Computed values

TiCoNiSi₆ (P3m1) | SevenNet-0 (machine-learned potential) | elastic modulus C44: 48.08 GPa | Poisson's ratio from the Hill-averaged bulk and shear moduli: 0.385 | polycrystalline longitudinal sound velocity: 6.931 km s⁻¹ | aggregate shear-wave velocity V_S: 2.995 km s⁻¹ | Debye temperature derived from elastic moduli: 415.8 K
W3Ni (Pm-3m) | GGA-PBEsol | elastic modulus C44: 162.7 GPa | Poisson's ratio from the Hill-averaged bulk and shear moduli: 0.362 | polycrystalline longitudinal sound velocity: 4.869 km s⁻¹ | aggregate shear-wave velocity V_S: 2.267 km s⁻¹ | Debye temperature derived from elastic moduli: 312.2 K
ZnSiN₂ (zinc silicon nitride) (R3m) | PET-MAD-S 1.6 (machine-learned potential) | elastic modulus C44: 82.55 GPa
InGaAlP3 (P3m1) | PET-OMAD-S (machine-learned potential) | elastic modulus C44: 31.26 GPa
Cu (copper) | GGA-PBEsol | elastic modulus C44: 92.13 GPa; vs measured: C44 = 75 GPa (single crystal, 300 K)
PtCoGe (F-43m) | PET-OMat-S (machine-learned potential) | elastic modulus C44: 35.73 GPa | Poisson's ratio from the Hill-averaged bulk and shear moduli: 0.376 | polycrystalline longitudinal sound velocity: 4.373 km s⁻¹ | aggregate shear-wave velocity V_S: 1.948 km s⁻¹ | Debye temperature derived from elastic moduli: 264.1 K
Pd (palladium) | GGA-PBEsol | elastic modulus C44: 74.19 GPa; vs measured: C44 = 71.73 GPa (fcc, single crystal, 300 K, adiabatic)
PbMgSSe (P4/mmm) | GGA-PBEsol | elastic modulus C44: 22.58 GPa
La3RuAl2O9 (P4/mmm) | MACE-MPA-0 (machine-learned potential) | elastic modulus C44: 65.30 GPa | Poisson's ratio from the Hill-averaged bulk and shear moduli: 0.319 | polycrystalline longitudinal sound velocity: 6.805 km s⁻¹ | aggregate shear-wave velocity V_S: 3.507 km s⁻¹ | Debye temperature derived from elastic moduli: 516.4 K
PbGe2Se3 (P-3m1) | GGA-PBE | elastic modulus C44: 51.85 GPa | Poisson's ratio from the Hill-averaged bulk and shear moduli: 0.212 | polycrystalline longitudinal sound velocity: 3.940 km s⁻¹ | aggregate shear-wave velocity V_S: 2.383 km s⁻¹ | Debye temperature derived from elastic moduli: 268.1 K
PbFe₂SnO₆ (P4/mmm) | MACE-MPA-0 (machine-learned potential) | elastic modulus C44: 30.11 GPa
Cs₂SbNbO₆ (P4/mmm) | GGA-PBE (remark: doubtful) | elastic modulus C44: 97.85 GPa | Poisson's ratio from the Hill-averaged bulk and shear moduli: 0.183 | polycrystalline longitudinal sound velocity: 6.131 km s⁻¹ | aggregate shear-wave velocity V_S: 3.818 km s⁻¹ | Debye temperature derived from elastic moduli: 508.0 K